Ag atom inserted into amorphous InGaZnO4, charge state +2, averaged over the lowest-energy site in each cell | r²SCAN (remark: this method missed its lab check; a learned potential made the glass) | distance from Ag to its nearest atom: 2.10 Å